DFT results

* Y2Ir2O7 (Fd-3m), Cl substituting for O (next to 2 Ir), 1 in 28: r2SCAN meta-GGA DOS within ~0.4 eV of EF 0.408 states/eV per atom
* Pt3Cu2Al3 (P4mm, tetragonal), neutral platinum-on-aluminum antisite defect (next to 6 Al, 4 Cu and 2 Pt), 32-atom host supercell: r2SCAN meta-GGA DOS within ~0.4 eV of EF 0.347 states/eV per atom
* ZrBi (P4/nmm), neutral C interstitial, 32-atom cell: AM05 DOS within ~0.4 eV of EF 0.610 states/eV per atom
* Ca6LaTe8 (I4/mmm, tetragonal), neutral tellurium monovacancy (6-fold site), 30-atom host supercell: r2SCAN meta-GGA DOS within ~0.4 eV of EF 0.019 states/eV per atom
* La6In2O (Fm-3m, cubic), neutral lanthanum-on-indium antisite defect, 36-atom host supercell: DFT (PBEsol) DOS within ~0.4 eV of EF 1.232 states/eV per atom
* CaLaCo4Ge4 (P4/mmm, tetragonal): rMS-RPBEl DOS within ~0.4 eV of EF 0.597 states/eV per atom
* Ag2TeSe4 (Pbam, orthorhombic), antimony atom occupying a selenium lattice site (2-fold site), substituted fraction x = 1/16: r2SCAN meta-GGA (remark: doubtful: the cells may differ in a second way, such as a distortion that only some of them made, so their differences needn't come from the stated change) DOS within ~0.4 eV of EF 0.390 states/eV per atom
* Hf2AgZn2 (P4/mbm, tetragonal), neutral silver monovacancy, 30-atom host supercell: r2SCAN+SOC DOS within ~0.4 eV of EF 0.591 states/eV per atom
* Nb6RuIn (Pm-3, cubic), copper atom occupying a ruthenium lattice site, substituted fraction x = 1/4: vdW-DF-cx DOS within ~0.4 eV of EF 0.916 states/eV per atom
* Y10Sn3As3 (P-62m, hexagonal), neutral interstitial oxygen, 32-atom host supercell: r2SCAN+D3(BJ) DOS within ~0.4 eV of EF 0.625 states/eV per atom
* BaNiCu2 (R-3m), Fe substituting for Cu, 1 in 16: r2SCAN meta-GGA DOS within ~0.4 eV of EF 0.584 states/eV per atom, spin polarization ratio near the Fermi energy -3.22 %, total spin moment ms of the cell 3.455 μB, maximum local spin moment 2.964 μB
* NbW6Mo (Cmmm, orthorhombic), tantalum atom occupying a niobium lattice site, substituted fraction x = 1/4: r2SCAN meta-GGA DOS within ~0.4 eV of EF 0.387 states/eV per atom